Relaxed structures from a DFT study of an adatom of Ca on free-standing monolayer 2H-WS2

They can include metastable forms and reference structures, such as a clean host or a free molecule. Learned potentials proposed many of the starting structures, and made any amorphous part.

A slab (CaS72W36, charge -2, net moment 2 μB), relaxed in r2SCAN+rVV10:
109
Lattice="19.0199 0 0 -9.5099 16.4717 0 0 0 19" pbc="T T F"
S 3.174 1.834 6.911
S 6.341 1.836 6.916
S 9.51 1.831 6.9
S 12.681 1.835 6.916
S 15.845 1.834 6.91
S -1.583 4.562 6.93
S 1.585 4.565 6.929
S 4.76 4.573 6.918
S 7.925 4.576 6.907
S 11.096 4.575 6.907
S 14.261 4.573 6.916
S -3.169 7.32 6.91
S 0 7.319 6.904
S 3.17 7.321 6.911
S 6.34 7.321 6.9
S 9.51 7.32 6.906
S 12.68 7.321 6.9
S -4.754 10.065 6.911
S -1.586 10.065 6.907
S 1.587 10.065 6.908
S 4.755 10.066 6.912
S 7.93 10.063 6.919
S 11.091 10.063 6.918
S -6.347 12.815 6.926
S -3.172 12.813 6.905
S 0.001 12.813 6.907
S 3.173 12.813 6.906
S 6.348 12.815 6.928
S 9.509 12.806 6.913
S -4.764 15.561 6.928
S -1.585 15.557 6.911
S 1.587 15.557 6.912
S 4.767 15.561 6.93
S 0.002 1.82 6.954
S -7.932 15.559 6.958
S 7.934 15.558 6.96
W 0.001 0.004 8.525
W 3.182 0.041 8.491
W 6.346 0.005 8.472
W 9.511 0.013 8.466
W 12.675 0.005 8.473
W 15.843 0.042 8.492
W 1.62 2.734 8.492
W 4.748 2.74 8.478
W 7.94 2.745 8.467
W 11.082 2.743 8.467
W 14.271 2.741 8.478
W 17.401 2.728 8.491
W -3.175 5.496 8.472
W 0.002 5.508 8.478
W 3.175 5.496 8.473
W 6.348 5.506 8.467
W 9.51 5.492 8.464
W 12.674 5.505 8.466
W -1.576 8.232 8.466
W 1.576 8.232 8.467
W 4.764 8.229 8.466
W 7.918 8.22 8.467
W 11.102 8.221 8.467
W 14.257 8.228 8.466
W -6.338 10.976 8.473
W -3.166 10.992 8.466
W 0 10.983 8.464
W 3.167 10.992 8.467
W 6.339 10.976 8.474
W 9.511 10.992 8.479
W -4.744 13.717 8.478
W -1.591 13.718 8.466
W 1.592 13.719 8.467
W 4.744 13.716 8.479
W 7.949 13.694 8.493
W 11.071 13.692 8.491
S 6.353 1.837 10.028
S 9.51 1.831 10.032
S 12.669 1.837 10.028
S -1.589 4.586 10.031
S 1.59 4.589 10.034
S 4.767 4.583 10.027
S 7.928 4.577 10.024
S 11.094 4.577 10.023
S 14.255 4.583 10.027
S -3.17 7.326 10.024
S 0 7.33 10.034
S 3.171 7.327 10.025
S 6.34 7.321 10.033
S 9.511 7.317 10.025
S 12.681 7.321 10.032
S -4.748 10.061 10.024
S -1.584 10.066 10.022
S 1.584 10.066 10.023
S 4.749 10.061 10.025
S 7.925 10.051 10.028
S 11.097 10.051 10.028
S -6.329 12.798 10.035
S -3.163 12.808 10.033
S 0 12.811 10.023
S 3.162 12.808 10.035
S 6.33 12.798 10.037
S -4.74 15.555 10.033
S -1.579 15.554 10.023
S 1.58 15.555 10.024
S 4.744 15.555 10.032
S 3.193 1.844 10.07
S 15.826 1.845 10.071
S 0.003 1.877 10.059
S 9.511 12.785 10.07
S -7.883 15.531 10.054
S 7.887 15.53 10.058
Ca -9.499 16.468 12.1

A slab (CaS72W36, charge -2, net moment 4 μB), relaxed in r2SCAN+rVV10:
109
Lattice="19.0199 0 0 -9.5099 16.4717 0 0 0 19" pbc="T T F"
S 3.184 1.842 6.903
S 6.337 1.835 6.946
S 9.509 1.831 6.936
S 12.681 1.831 6.947
S -1.587 4.574 6.948
S 4.756 4.57 6.946
S 7.925 4.575 6.94
S 11.095 4.575 6.94
S 14.264 4.574 6.947
S -3.171 7.32 6.942
S 0.001 7.317 6.938
S 3.17 7.318 6.941
S 6.342 7.318 6.939
S 9.51 7.32 6.941
S 12.679 7.319 6.935
S -4.757 10.065 6.939
S -1.586 10.065 6.938
S 1.586 10.065 6.939
S 4.756 10.065 6.942
S 7.929 10.066 6.946
S 11.091 10.063 6.945
S -3.176 12.814 6.94
S 0 12.812 6.939
S 3.172 12.811 6.937
S 9.506 12.799 6.925
S -1.587 15.557 6.939
S 1.585 15.557 6.942
S 0.008 1.825 6.982
S 15.854 1.827 6.955
S 1.587 4.565 6.954
S -6.349 12.81 6.952
S 6.347 12.813 6.954
S -7.916 15.555 6.983
S -4.762 15.564 6.953
S 4.757 15.558 6.951
S 7.935 15.556 6.98
W 6.345 0.003 8.501
W 9.507 0.006 8.498
W 15.834 0.008 8.519
W 3.19 0.08 8.51
W 1.653 2.721 8.514
W 4.734 2.735 8.51
W 7.934 2.746 8.5
W 11.086 2.744 8.5
W 14.269 2.744 8.509
W 17.414 2.76 8.517
W -3.172 5.493 8.504
W -0.008 5.498 8.506
W 3.175 5.491 8.503
W 6.343 5.493 8.5
W 9.51 5.489 8.499
W 12.677 5.497 8.5
W -1.577 8.234 8.499
W 1.579 8.233 8.498
W 4.761 8.231 8.499
W 7.922 8.231 8.5
W 11.101 8.228 8.5
W 14.257 8.233 8.498
W -3.17 10.985 8.498
W 0 10.98 8.496
W 3.169 10.986 8.498
W 6.34 10.974 8.504
W 9.509 10.991 8.51
W 12.679 10.973 8.502
W -4.755 13.723 8.504
W -1.59 13.724 8.497
W 1.591 13.721 8.498
W 4.742 13.724 8.507
W 7.96 13.694 8.517
W 11.057 13.679 8.512
W -9.504 16.467 8.542
W 3.166 16.47 8.504
S 3.188 1.844 10.13
S 6.347 1.832 10.062
S 9.509 1.829 10.062
S 12.672 1.832 10.062
S 15.841 1.836 10.08
S 0.01 1.871 10.084
S -1.591 4.594 10.072
S 1.593 4.578 10.06
S 4.76 4.578 10.063
S 7.927 4.575 10.059
S 11.093 4.576 10.059
S 14.259 4.582 10.062
S -3.172 7.327 10.058
S 0.001 7.325 10.064
S 3.17 7.323 10.058
S 6.341 7.318 10.06
S 9.51 7.318 10.059
S 12.68 7.32 10.063
S -4.752 10.063 10.058
S -1.584 10.066 10.056
S 1.584 10.066 10.056
S 4.752 10.062 10.058
S 7.924 10.058 10.063
S 11.098 10.056 10.063
S -6.339 12.798 10.061
S -3.169 12.811 10.059
S -0.001 12.81 10.055
S 3.164 12.806 10.065
S 6.335 12.8 10.064
S 9.508 12.789 10.109
S -7.882 15.537 10.099
S 7.895 15.531 10.079
S -4.748 15.565 10.058
S -1.583 15.555 10.058
S 1.578 15.554 10.057
S 4.737 15.551 10.071
Ca -9.466 16.469 12.097

A slab (CaS72W36, charge +2), relaxed in HSE06:
109
Lattice="18.9535 0 0 -9.4768 16.4142 0 0 0 19" pbc="T T F"
S 0 1.818 7.021
S 3.159 1.824 6.989
S 6.315 1.827 6.966
S 9.477 1.827 6.955
S 12.639 1.827 6.966
S 15.794 1.824 6.989
S -1.582 4.55 6.979
S 1.583 4.55 6.979
S 4.74 4.556 6.966
S 7.898 4.56 6.955
S 11.056 4.56 6.955
S 14.214 4.556 6.966
S -3.161 7.292 6.957
S 0 7.287 6.96
S 3.161 7.292 6.957
S 6.32 7.294 6.955
S 9.477 7.295 6.955
S 12.634 7.294 6.955
S -4.743 10.031 6.957
S -1.581 10.03 6.951
S 1.582 10.03 6.951
S 4.743 10.031 6.957
S 7.901 10.032 6.966
S 11.053 10.032 6.966
S -6.328 12.769 6.979
S -3.166 12.771 6.96
S 0 12.769 6.951
S 3.167 12.771 6.959
S 6.328 12.769 6.979
S 9.477 12.767 6.989
S -7.902 15.506 7.021
S -4.745 15.51 6.979
S -1.582 15.506 6.957
S 1.582 15.506 6.957
S 4.746 15.51 6.979
S 7.903 15.506 7.021
W 6.325 0.003 8.526
W 9.477 0.003 8.514
W 12.629 0.003 8.526
W 4.747 2.741 8.537
W 7.901 2.739 8.518
W 11.053 2.739 8.518
W 14.206 2.741 8.537
W 0 5.472 8.531
W 3.165 5.476 8.526
W 6.322 5.473 8.518
W 9.477 5.472 8.514
W 12.632 5.473 8.518
W 15.789 5.476 8.526
W -1.58 8.208 8.513
W 1.581 8.208 8.513
W 4.741 8.206 8.514
W 7.898 8.203 8.518
W 11.056 8.203 8.518
W 14.213 8.206 8.514
W -3.159 10.942 8.513
W 0 10.943 8.508
W 3.16 10.942 8.513
W 6.317 10.936 8.526
W 9.477 10.933 8.537
W 12.637 10.936 8.526
W -4.738 13.679 8.531
W -1.579 13.68 8.513
W 1.579 13.68 8.513
W 4.739 13.679 8.531
W 0 0 8.58
W 3.176 0.012 8.557
W 15.778 0.012 8.557
W 1.598 2.745 8.557
W 17.356 2.745 8.557
W 7.899 13.658 8.557
W 11.055 13.658 8.557
S 3.184 1.839 10.113
S 6.335 1.827 10.086
S 9.477 1.825 10.076
S 12.619 1.827 10.086
S 15.769 1.839 10.113
S 0 1.872 10.121
S -1.59 4.587 10.096
S 1.59 4.587 10.096
S 4.75 4.573 10.086
S 7.902 4.562 10.076
S 11.052 4.562 10.076
S 14.204 4.573 10.086
S -3.161 7.305 10.076
S 0 7.306 10.077
S 3.161 7.305 10.076
S 6.319 7.295 10.076
S 9.477 7.29 10.076
S 12.635 7.295 10.076
S -4.731 10.025 10.076
S -1.577 10.033 10.069
S 1.577 10.033 10.069
S 4.731 10.025 10.076
S 7.892 10.015 10.086
S 11.062 10.015 10.086
S -6.3 12.744 10.096
S 6.3 12.745 10.096
S 9.477 12.738 10.113
S -3.15 12.762 10.077
S 0 12.764 10.069
S 3.15 12.762 10.077
S -7.856 15.479 10.121
S -4.71 15.498 10.096
S -1.57 15.5 10.076
S 1.57 15.5 10.076
S 4.71 15.498 10.096
S 7.856 15.479 10.121
Ca 0 0 12.049

A slab (CaS72W36, charge +1, net moment 1 μB), relaxed in HSE06:
109
Lattice="18.9535 0 0 -9.4768 16.4142 0 0 0 19" pbc="T T F"
S 0 1.811 6.906
S 3.158 1.824 6.881
S 6.316 1.826 6.865
S 9.476 1.825 6.857
S 12.637 1.826 6.864
S 15.794 1.824 6.881
S -1.582 4.549 6.876
S 1.581 4.549 6.876
S 4.739 4.557 6.865
S 7.897 4.56 6.857
S 11.056 4.56 6.857
S 14.213 4.557 6.864
S -3.16 7.292 6.86
S 0 7.288 6.862
S 3.16 7.292 6.86
S 6.319 7.295 6.857
S 9.476 7.295 6.857
S 12.634 7.295 6.857
S -4.742 10.032 6.86
S -1.581 10.03 6.856
S 1.581 10.03 6.856
S 4.741 10.032 6.86
S 7.9 10.031 6.864
S 11.053 10.031 6.865
S -6.328 12.77 6.876
S -3.166 12.771 6.862
S 0 12.769 6.856
S 3.165 12.771 6.862
S 6.328 12.77 6.876
S 9.476 12.767 6.881
S -7.909 15.509 6.906
S -4.747 15.51 6.876
S -1.582 15.505 6.86
S 1.581 15.505 6.86
S 4.746 15.51 6.876
S 7.908 15.509 6.906
W 3.166 0.011 8.447
W 6.322 0.003 8.425
W 9.476 0.002 8.417
W 12.631 0.003 8.425
W 15.786 0.011 8.447
W 1.593 2.737 8.447
W 4.745 2.74 8.43
W 7.9 2.738 8.418
W 11.053 2.738 8.418
W 14.207 2.74 8.43
W 17.36 2.737 8.447
W 0 5.469 8.43
W 3.164 5.474 8.425
W 6.321 5.473 8.418
W 9.476 5.472 8.416
W 12.632 5.473 8.418
W 15.789 5.474 8.425
W -1.581 8.207 8.417
W 1.58 8.207 8.417
W 4.739 8.207 8.417
W 7.897 8.204 8.418
W 11.055 8.204 8.418
W 14.213 8.206 8.417
W -3.16 10.943 8.417
W 0 10.943 8.414
W 3.159 10.943 8.417
W 6.318 10.938 8.425
W 9.476 10.935 8.43
W 12.635 10.938 8.425
W -4.741 13.68 8.43
W -1.58 13.68 8.417
W 1.579 13.68 8.417
W 4.74 13.68 8.43
W 7.903 13.667 8.447
W 11.05 13.666 8.447
W 0 0 8.477
S 3.179 1.836 10.008
S 6.329 1.828 9.983
S 9.476 1.825 9.977
S 12.624 1.828 9.983
S 15.773 1.836 10.008
S 0 1.86 10.02
S -1.588 4.577 9.991
S 1.587 4.576 9.991
S 4.747 4.568 9.983
S 7.9 4.562 9.976
S 11.053 4.562 9.976
S 14.206 4.568 9.983
S -3.161 7.301 9.977
S 0 7.301 9.978
S 3.16 7.301 9.978
S 6.318 7.295 9.977
S 9.476 7.292 9.976
S 12.635 7.295 9.977
S -4.735 10.027 9.977
S -1.579 10.032 9.973
S 1.578 10.032 9.973
S 4.734 10.027 9.978
S 7.894 10.019 9.983
S 11.058 10.019 9.983
S 9.476 12.743 10.008
S -6.307 12.752 9.991
S -3.154 12.764 9.978
S 0 12.765 9.973
S 3.154 12.764 9.978
S 6.307 12.752 9.991
S -7.867 15.485 10.02
S -4.72 15.501 9.991
S -1.574 15.501 9.978
S 1.574 15.501 9.977
S 4.72 15.501 9.991
S 7.866 15.485 10.02
Ca 0 0 12.144

A slab (CaS72W36, charge +2), relaxed in rev-vdW-DF2:
109
Lattice="19.0394 0 0 -9.5197 16.4886 0 0 0 19" pbc="T T F"
S 9.52 1.835 6.946
S 7.934 4.581 6.945
S 11.106 4.581 6.945
S -3.176 7.324 6.948
S 3.176 7.324 6.948
S 6.349 7.327 6.946
S 9.52 7.328 6.945
S 12.69 7.327 6.946
S -4.765 10.076 6.948
S -1.589 10.075 6.942
S 1.589 10.075 6.942
S 4.765 10.076 6.948
S 0 12.827 6.942
S -1.589 15.577 6.948
S 1.589 15.577 6.948
S 0 1.826 7.009
S 3.175 1.833 6.977
S 6.344 1.836 6.956
S 12.695 1.836 6.956
S 15.865 1.833 6.977
S -1.59 4.57 6.968
S 1.59 4.57 6.968
S 4.762 4.577 6.956
S 14.278 4.576 6.956
S 0 7.319 6.951
S 7.937 10.076 6.957
S 11.102 10.076 6.957
S -6.357 12.826 6.968
S -3.181 12.829 6.951
S 3.181 12.829 6.951
S 6.357 12.826 6.968
S 9.52 12.823 6.977
S -7.938 15.576 7.009
S -4.767 15.581 6.968
S 4.767 15.581 6.968
S 7.938 15.576 7.008
W 6.353 0.004 8.534
W 9.52 0.003 8.523
W 12.686 0.004 8.534
W 4.769 2.754 8.545
W 7.937 2.752 8.526
W 11.103 2.752 8.526
W 14.27 2.754 8.545
W 0 5.495 8.539
W 3.18 5.5 8.534
W 6.351 5.497 8.526
W 9.52 5.496 8.522
W 12.688 5.497 8.526
W 15.859 5.5 8.534
W -1.588 8.244 8.522
W 1.588 8.244 8.522
W 4.763 8.243 8.523
W 7.934 8.239 8.526
W 11.105 8.239 8.526
W 14.277 8.243 8.523
W -3.175 10.991 8.522
W 0 10.992 8.517
W 3.175 10.991 8.522
W 6.347 10.985 8.534
W 9.52 10.981 8.545
W 12.693 10.985 8.534
W -4.761 13.741 8.539
W -1.586 13.742 8.522
W 1.586 13.742 8.522
W 4.761 13.741 8.539
W 0 0 8.585
W 3.19 0.013 8.563
W 15.849 0.013 8.563
W 1.606 2.757 8.563
W 17.433 2.757 8.563
W 7.936 13.719 8.563
W 11.104 13.719 8.563
S 3.198 1.846 10.137
S 6.364 1.836 10.111
S 9.52 1.833 10.101
S 12.676 1.836 10.111
S 15.841 1.846 10.138
S 0 1.881 10.141
S -1.598 4.606 10.12
S 1.597 4.606 10.12
S 4.772 4.593 10.111
S 7.938 4.583 10.102
S 11.102 4.583 10.102
S 14.268 4.593 10.111
S -3.176 7.337 10.102
S 0 7.337 10.102
S 3.176 7.337 10.102
S 6.348 7.328 10.101
S 9.52 7.323 10.102
S 12.692 7.328 10.101
S -4.754 10.07 10.102
S -1.585 10.077 10.095
S 1.585 10.077 10.095
S 4.754 10.07 10.102
S 7.928 10.06 10.111
S 11.112 10.06 10.111
S -6.33 12.802 10.12
S -3.165 12.82 10.102
S 0 12.822 10.095
S 3.165 12.82 10.102
S 6.33 12.802 10.12
S 9.52 12.796 10.138
S -7.89 15.548 10.141
S 7.89 15.548 10.141
S -4.732 15.569 10.12
S -1.578 15.571 10.102
S 1.578 15.571 10.102
S 4.732 15.569 10.12
Ca 19.038 -0.001 12.058

A slab (CaS72W36, charge +1, net moment 1 μB), relaxed in rev-vdW-DF2:
109
Lattice="19.0394 0 0 -9.5197 16.4886 0 0 0 19" pbc="T T F"
S 0.001 1.817 6.929
S 3.175 1.831 6.905
S 6.346 1.835 6.89
S 9.52 1.833 6.882
S 12.694 1.836 6.889
S 15.867 1.833 6.903
S -1.589 4.569 6.901
S 1.589 4.568 6.901
S 4.762 4.577 6.89
S 7.934 4.58 6.882
S 11.106 4.581 6.882
S 14.277 4.578 6.889
S -3.175 7.325 6.885
S 0 7.32 6.888
S 3.174 7.324 6.885
S 6.348 7.327 6.882
S 9.519 7.327 6.882
S 12.691 7.328 6.883
S -4.764 10.077 6.886
S -1.589 10.075 6.883
S 1.588 10.075 6.882
S 4.763 10.076 6.884
S 7.936 10.075 6.889
S 11.102 10.075 6.89
S -6.357 12.828 6.901
S -3.18 12.828 6.889
S 0 12.826 6.882
S 3.18 12.828 6.887
S 6.358 12.828 6.9
S 9.52 12.824 6.904
S -7.945 15.579 6.93
S -4.768 15.58 6.901
S -1.589 15.575 6.885
S 1.589 15.575 6.884
S 4.769 15.58 6.9
S 7.947 15.58 6.928
W 0 0 8.521
W 3.181 0.012 8.489
W 6.352 0.004 8.468
W 9.52 0.002 8.459
W 12.689 0.004 8.466
W 15.86 0.012 8.487
W 1.602 2.747 8.488
W 17.439 2.748 8.488
W 4.768 2.752 8.473
W 7.937 2.75 8.461
W 11.103 2.751 8.461
W 14.272 2.753 8.472
W 0 5.492 8.472
W 3.18 5.497 8.467
W 6.35 5.497 8.461
W 9.52 5.496 8.459
W 12.689 5.498 8.461
W 15.86 5.498 8.467
W -1.588 8.243 8.46
W 1.588 8.243 8.459
W 4.762 8.243 8.459
W 7.933 8.24 8.461
W 11.105 8.24 8.461
W 14.277 8.243 8.46
W -3.175 10.992 8.46
W 0 10.992 8.457
W 3.174 10.992 8.459
W 6.348 10.986 8.466
W 9.519 10.983 8.472
W 12.691 10.986 8.468
W -4.763 13.742 8.473
W -1.587 13.741 8.46
W 1.587 13.742 8.459
W 4.763 13.742 8.471
W 7.941 13.729 8.487
W 11.099 13.727 8.489
S 6.359 1.836 10.044
S 9.521 1.833 10.037
S 12.682 1.837 10.043
S 4.77 4.587 10.043
S 7.937 4.582 10.037
S 11.103 4.582 10.037
S 14.27 4.588 10.043
S -3.176 7.333 10.038
S 0 7.333 10.038
S 3.175 7.333 10.037
S 6.347 7.327 10.037
S 9.519 7.324 10.037
S 12.692 7.327 10.038
S -4.757 10.072 10.038
S -1.586 10.077 10.034
S 1.586 10.077 10.033
S 4.756 10.072 10.037
S 7.931 10.064 10.043
S 11.107 10.063 10.044
S -3.169 12.822 10.038
S 0.001 12.823 10.033
S 3.17 12.822 10.037
S 6.336 12.809 10.05
S -1.58 15.572 10.038
S 1.582 15.572 10.037
S 4.742 15.572 10.049
S 3.194 1.843 10.069
S 15.846 1.844 10.068
S 0 1.873 10.08
S -1.595 4.597 10.051
S 1.595 4.596 10.051
S -6.336 12.808 10.052
S 9.519 12.801 10.069
S -7.897 15.551 10.081
S -4.741 15.571 10.052
S 7.897 15.552 10.08
Ca -9.518 16.487 12.118

A slab (CaS72W36), relaxed in rev-vdW-DF2:
109
Lattice="19.0394 0 0 -9.5197 16.4886 0 0 0 19" pbc="T T F"
S 9.519 1.833 6.848
S 7.934 4.58 6.848
S 11.105 4.58 6.848
S 6.347 7.327 6.847
S 9.519 7.327 6.848
S 12.692 7.328 6.847
S 1.588 10.075 6.85
S 0 1.806 6.884
S 3.17 1.83 6.867
S 6.345 1.838 6.855
S 12.694 1.838 6.855
S 15.869 1.83 6.867
S -1.588 4.562 6.869
S 1.587 4.563 6.869
S 4.764 4.575 6.855
S 14.275 4.576 6.855
S -3.174 7.324 6.852
S 0 7.318 6.854
S 3.174 7.324 6.852
S -4.764 10.078 6.853
S -1.589 10.075 6.85
S 4.764 10.078 6.852
S 7.938 10.075 6.855
S 11.1 10.075 6.855
S -6.362 12.832 6.869
S -3.182 12.829 6.854
S 0 12.826 6.85
S 3.181 12.829 6.854
S 6.362 12.832 6.869
S 9.519 12.828 6.867
S -7.956 15.585 6.884
S -4.775 15.582 6.87
S -1.59 15.575 6.853
S 1.59 15.575 6.853
S 4.774 15.582 6.869
S 7.955 15.585 6.884
W 6.35 0.007 8.433
W 9.519 0.003 8.426
W 12.689 0.007 8.433
W 4.765 2.751 8.434
W 7.937 2.751 8.427
W 11.101 2.751 8.427
W 14.274 2.751 8.435
W 0 5.491 8.438
W 3.181 5.495 8.432
W 6.351 5.499 8.426
W 9.519 5.496 8.424
W 12.688 5.499 8.427
W 15.858 5.495 8.432
W -1.586 8.242 8.426
W 1.586 8.242 8.426
W 4.762 8.243 8.425
W 7.933 8.239 8.426
W 11.106 8.239 8.426
W 14.277 8.243 8.426
W -3.175 10.994 8.427
W 0 10.992 8.424
W 3.174 10.994 8.426
W 6.351 10.985 8.432
W 9.519 10.986 8.434
W 12.688 10.985 8.432
W -4.765 13.743 8.439
W -1.589 13.741 8.427
W 1.588 13.741 8.427
W 4.764 13.743 8.439
W 0 -0.001 8.493
W 3.163 0.011 8.453
W 15.875 0.011 8.453
W 1.591 2.734 8.453
W 17.448 2.734 8.453
W 7.947 13.743 8.453
W 11.092 13.743 8.453
S 3.188 1.841 10.04
S 6.355 1.84 10.008
S 9.519 1.833 10.006
S 12.684 1.84 10.009
S 15.85 1.841 10.041
S -1.594 4.591 10.015
S 1.593 4.591 10.015
S 4.77 4.584 10.008
S 7.936 4.582 10.002
S 11.102 4.582 10.002
S 14.268 4.584 10.008
S -3.175 7.331 10.003
S 0 7.33 10.005
S 3.175 7.33 10.002
S 6.347 7.327 10.005
S 9.519 7.324 10.002
S 12.691 7.327 10.006
S -4.759 10.073 10.003
S -1.587 10.076 10
S 1.586 10.076 10
S 4.758 10.073 10.002
S 7.935 10.065 10.008
S 11.104 10.065 10.008
S -6.341 12.812 10.015
S -3.172 12.823 10.005
S 0 12.824 10
S 3.171 12.823 10.005
S 6.34 12.812 10.015
S 9.519 12.806 10.04
S -4.747 15.573 10.015
S -1.584 15.573 10.003
S 1.583 15.573 10.003
S 4.746 15.573 10.015
S 0 1.865 10.064
S -7.905 15.555 10.065
S 7.904 15.556 10.065
Ca -0.001 0 12.153
